crystal, space group, case, method, average volume per atom [Å^3/atom]
orthorhombic Mo2RuCoSi2, "Pmmm, no. 47", -2.4% biaxial strain in the (001) plane, GGA-PBE, 15.1
HfTiV2O8, C222, -, CHGNet 0.3.0 (machine-learned potential), 12.3